Compound	Space group	Case	Functional	Remark	Substitution energy [eV]
Al3Ni4Hf	R-3m, rhombohedral	Ge_Al center (8-fold site), 1 in 12	AM05	doubtful: it includes the strain energy of another functional's geometry	0.95
Al2MoNb3C2	P3m1, trigonal	Ta_Nb center (site 1 of 3), 1 in 12	MACE-MPA-0 (machine-learned potential)	-	0.00
ordered Mg1.5Zn0.5IrSi	P3m1, trigonal	Cu_Mg center (next to 4 Ir, 4 Mg and 3 Si), 1 in 12	PET-OMat-S (machine-learned potential)	-	0.42
AlCo2Si	Fm-3m, cubic	As_Si center, 1 in 8	PBEsol	-	1.75
ordered MgZr0.5Ti0.5N2	P2/m, monoclinic	P_N center (next to 3 Mg, 1 Ti and 2 Zr), 1 in 16	PBEsol	-	3.48
Sn2Ir	Fm-3m, cubic	Bi_Sn center, 1 in 16	r²SCAN+D3(BJ)+SOC	-	0.82
monoclinic NbYO4	-	Bi_Y center, 1 in 4	optB88-vdW	doubtful: it includes the strain energy of another functional's geometry	6.75
Rh5ZrSi	P4/mmm, tetragonal	Fe_Rh center (11-fold site), 1 in 20	r²SCAN+rVV10	doubtful: it includes the strain energy of another functional's geometry	0.65